| Formula | Symmetry | System | Theory | Remark | Result |
|---|---|---|---|---|---|
| Au4Lu | I4/m, No. 87 | at the r2SCAN equilibrium geometry | PBEsol | - | product ρλ of resistivity and mean free path (constant mean free path, along a) 16.7 ×10⁻¹⁶ Ω m²; product ρλ of resistivity and mean free path (constant mean free path, along c) 15.5 ×10⁻¹⁶ Ω m²; product ρλ of resistivity and mean free path (constant mean free path, from the conductivity's mean over directions) 16.3 ×10⁻¹⁶ Ω m² |
| Au3Ga2Rb | Pnma, No. 62 | r2SCAN-relaxed structure, b < c < a | PBEsol | - | product ρλ of resistivity and mean free path (constant mean free path, along a) 33.6 ×10⁻¹⁶ Ω m²; product ρλ of resistivity and mean free path (constant mean free path, along b) 19.9 ×10⁻¹⁶ Ω m²; product ρλ of resistivity and mean free path (constant mean free path, along c) 53.6 ×10⁻¹⁶ Ω m²; product ρλ of resistivity and mean free path (constant mean free path, from the conductivity's mean over directions) 30.4 ×10⁻¹⁶ Ω m² |
| BRe3 | Cmcm, No. 63 | - | RPBE | not checked against measurements; the lattice has imaginary phonons at 295 K in one or more functionals | product ρλ of resistivity and mean free path (constant mean free path, along a) 7.40 ×10⁻¹⁶ Ω m²; product ρλ of resistivity and mean free path (constant mean free path, along b) 15.3 ×10⁻¹⁶ Ω m²; product ρλ of resistivity and mean free path (constant mean free path, along c) 8.58 ×10⁻¹⁶ Ω m²; product ρλ of resistivity and mean free path (constant mean free path, averaged over directions) 9.46 ×10⁻¹⁶ Ω m² |
| Ca2N | R-3m, No. 166 | at the r2SCAN equilibrium geometry | r2SCAN | without dispersion, so weakly bound layers or chains may lie too far apart | product ρλ of resistivity and mean free path (constant mean free path, along a) 22.4 ×10⁻¹⁶ Ω m²; product ρλ of resistivity and mean free path (constant mean free path, along c) 334 ×10⁻¹⁶ Ω m²; product ρλ of resistivity and mean free path (constant mean free path, from the conductivity's mean over directions) 32.5 ×10⁻¹⁶ Ω m² |
| BaMg4Si3 | P4/mmm, No. 123 | at the r2SCAN equilibrium geometry | r2SCAN | - | product ρλ of resistivity and mean free path (constant mean free path, along a) 99.1 ×10⁻¹⁶ Ω m²; product ρλ of resistivity and mean free path (constant mean free path, along c) 167 ×10⁻¹⁶ Ω m²; product ρλ of resistivity and mean free path (constant mean free path, from the conductivity's mean over directions) 115 ×10⁻¹⁶ Ω m² |
| InNNi3 | Pm-3m, No. 221 | at the r2SCAN equilibrium geometry | LAK | - | product ρλ of resistivity and mean free path (constant mean free path) 20.8 ×10⁻¹⁶ Ω m² |
| PtPb3Bi | P42/mnm | r2SCAN structure | r2SCAN + spin-orbit coupling | without dispersion, so weakly bound layers or chains may lie too far apart | product ρλ of resistivity and mean free path (constant mean free path, along a) 49.1 ×10⁻¹⁶ Ω m²; product ρλ of resistivity and mean free path (constant mean free path, along c) 14.5 ×10⁻¹⁶ Ω m²; product ρλ of resistivity and mean free path (constant mean free path, from the conductivity's mean over directions) 27.4 ×10⁻¹⁶ Ω m² |
| CaCu5 | P6/mmm, No. 191 | - | HSE06 | not checked against measurements | product ρλ of resistivity and mean free path (constant mean free path, along a) 12.4 ×10⁻¹⁶ Ω m²; product ρλ of resistivity and mean free path (constant mean free path, along c) 6.64 ×10⁻¹⁶ Ω m²; product ρλ of resistivity and mean free path (constant mean free path, averaged over directions) 9.62 ×10⁻¹⁶ Ω m² |
| Hf5NiSn3 | P63/mcm, No. 193 | at the r2SCAN equilibrium geometry | HSE06 | - | product ρλ of resistivity and mean free path (constant mean free path, along a) 25.6 ×10⁻¹⁶ Ω m²; product ρλ of resistivity and mean free path (constant mean free path, along c) 11.5 ×10⁻¹⁶ Ω m²; product ρλ of resistivity and mean free path (constant mean free path, from the conductivity's mean over directions) 18.2 ×10⁻¹⁶ Ω m² |
| Ni3C | R-3c | r2SCAN structure | PBEsol | - | product ρλ of resistivity and mean free path (constant mean free path, along a) 11.3 ×10⁻¹⁶ Ω m²; product ρλ of resistivity and mean free path (constant mean free path, along c) 9.05 ×10⁻¹⁶ Ω m²; product ρλ of resistivity and mean free path (constant mean free path, from the conductivity's mean over directions) 10.4 ×10⁻¹⁶ Ω m² |
| CdPt2Zn | P4/mmm, No. 123 | - | TASK | not checked against measurements | product ρλ of resistivity and mean free path (constant mean free path, along a) 12.8 ×10⁻¹⁶ Ω m²; product ρλ of resistivity and mean free path (constant mean free path, along c) 9.88 ×10⁻¹⁶ Ω m²; product ρλ of resistivity and mean free path (constant mean free path, averaged over directions) 11.7 ×10⁻¹⁶ Ω m² |
| thiospinel CuS4Zr2 | - | at the r2SCAN equilibrium geometry | PBEsol | - | product ρλ of resistivity and mean free path (constant mean free path) 21.9 ×10⁻¹⁶ Ω m² |
| B2 TiRu | Pm-3m | r2SCAN structure | LAK | - | product ρλ of resistivity and mean free path (constant mean free path) 17.8 ×10⁻¹⁶ Ω m² |
| CoSn-type PbRh | - | - | LAK | not checked against measurements; the lattice has imaginary phonons at 295 K in one or more functionals | product ρλ of resistivity and mean free path (constant mean free path, along a) 47.7 ×10⁻¹⁶ Ω m²; product ρλ of resistivity and mean free path (constant mean free path, along c) 6.57 ×10⁻¹⁶ Ω m²; product ρλ of resistivity and mean free path (constant mean free path, averaged over directions) 15.5 ×10⁻¹⁶ Ω m² |
| LiPt7 | Fm-3m, No. 225 | at the r2SCAN equilibrium geometry | PBEsol | - | product ρλ of resistivity and mean free path (constant mean free path) 5.27 ×10⁻¹⁶ Ω m² |
| B1 LuS | - | - | PBEsol | not checked against measurements | product ρλ of resistivity and mean free path (constant mean free path) 9.10 ×10⁻¹⁶ Ω m² |
| 211 MAX phase AlCTi2 | - | - | r2SCAN | not checked against measurements | product ρλ of resistivity and mean free path (constant mean free path, along a) 12.4 ×10⁻¹⁶ Ω m²; product ρλ of resistivity and mean free path (constant mean free path, along c) 51.4 ×10⁻¹⁶ Ω m²; product ρλ of resistivity and mean free path (constant mean free path, averaged over directions) 16.6 ×10⁻¹⁶ Ω m² |
| L21 GaNi2Ti | - | at the r2SCAN equilibrium geometry | PBEsol | the lattice has imaginary phonons at 295 K in one or more functionals | product ρλ of resistivity and mean free path (constant mean free path) 9.71 ×10⁻¹⁶ Ω m² |
| GaNTi2 | P63/mmc, No. 194 | at the r2SCAN equilibrium geometry | r2SCAN + spin-orbit coupling | - | product ρλ of resistivity and mean free path (constant mean free path, along a) 16.1 ×10⁻¹⁶ Ω m²; product ρλ of resistivity and mean free path (constant mean free path, along c) 14.2 ×10⁻¹⁶ Ω m²; product ρλ of resistivity and mean free path (constant mean free path, from the conductivity's mean over directions) 15.4 ×10⁻¹⁶ Ω m² |
| PdGa | P213 | r2SCAN structure | r2SCAN | - | product ρλ of resistivity and mean free path (constant mean free path) 16.1 ×10⁻¹⁶ Ω m² |
| Al3LuNi2 | P6/mmm, No. 191 | at the r2SCAN equilibrium geometry | LAK | - | product ρλ of resistivity and mean free path (constant mean free path, along a) 18.1 ×10⁻¹⁶ Ω m²; product ρλ of resistivity and mean free path (constant mean free path, along c) 13.3 ×10⁻¹⁶ Ω m²; product ρλ of resistivity and mean free path (constant mean free path, from the conductivity's mean over directions) 16.1 ×10⁻¹⁶ Ω m² |
| LuPt | Pnma | r2SCAN structure, axes b < c < a | PBEsol | - | product ρλ of resistivity and mean free path (constant mean free path, along a) 14.6 ×10⁻¹⁶ Ω m²; product ρλ of resistivity and mean free path (constant mean free path, along b) 11.8 ×10⁻¹⁶ Ω m²; product ρλ of resistivity and mean free path (constant mean free path, along c) 22.1 ×10⁻¹⁶ Ω m²; product ρλ of resistivity and mean free path (constant mean free path, from the conductivity's mean over directions) 15.1 ×10⁻¹⁶ Ω m² |
| Ga5Mg2 | I4/mmm, No. 139 | at the r2SCAN equilibrium geometry | HSE06 | - | product ρλ of resistivity and mean free path (constant mean free path, along a) 16.9 ×10⁻¹⁶ Ω m²; product ρλ of resistivity and mean free path (constant mean free path, along c) 30.0 ×10⁻¹⁶ Ω m²; product ρλ of resistivity and mean free path (constant mean free path, from the conductivity's mean over directions) 19.7 ×10⁻¹⁶ Ω m² |
| Ir2Si | Pnma | r2SCAN structure, axes b < a < c | HSE06 | - | product ρλ of resistivity and mean free path (constant mean free path, along a) 16.2 ×10⁻¹⁶ Ω m²; product ρλ of resistivity and mean free path (constant mean free path, along b) 15.9 ×10⁻¹⁶ Ω m²; product ρλ of resistivity and mean free path (constant mean free path, along c) 28.3 ×10⁻¹⁶ Ω m²; product ρλ of resistivity and mean free path (constant mean free path, from the conductivity's mean over directions) 18.7 ×10⁻¹⁶ Ω m² |